## Ca3In3Pt2 (P-62m, no. 189), (10-10) surface plane, 12.7 Å film
v2-sregTM results
work function: 3.05 eV